First-principles data

| formula | space group | theory | remark | enthalpy of formation [eV per atom] | measured |
|---|---|---|---|---|---|
| AlGa₃In₂Sb₆ | Cm | PET-OMat-S (machine-learned potential) | - | -0.11 | - |
| Al₅GaSb₆ | Pmm2 | PET-MAD-S 1.6 (machine-learned potential) | - | -0.26 | - |
| BaNa₂Si₄ | Ima2 | SevenNet-0+D3(BJ) (machine-learned potential) | - | -0.21 | - |
| MnP-type NiSi | Pnma | DFT-PBE | doubtful: it includes the strain energy of another functional's geometry | -0.46 | formation enthalpy -89.6 kJ/mol (298 K) |